Calculated properties

TaMo8 in I4/mmm
functional: DFT-r2SCAN
DOS near E_F (about ±0.2 eV): 0.519 states/eV per atom

Ga3Al3AsSb5 in Pm, monoclinic, neutral gallium-site vacancy (VGa) (site 3 of 3), calculated in a cell of 24 atoms
functional: DFT-PBEsol
average outward breathing displacement of the defect's nearest neighbours: -0.317 Å
displacement d_max of the most displaced host atom: 0.359 Å

Ni9Zn2Sb in P4/mmm, tetragonal, neutral antimony-site vacancy (VSb), 48-atom cell, μ_i = μ_i(pure element)
functional: MACE-MPA-0 (machine-learned potential)
defect formation enthalpy ΔH_f: 2.61 eV

Fe5Si in Cmmm, orthorhombic
functional: DFT-r2SCAN
remark: doubtful: it relaxed to a cell whose proportions differ from the given one's by over 8%
longitudinal sound speed in the polycrystalline material: 5.364 km/s
transverse acoustic velocity v_T in polycrystalline form: 2.295 km/s
elastic Debye temperature θ_D: 341.7 K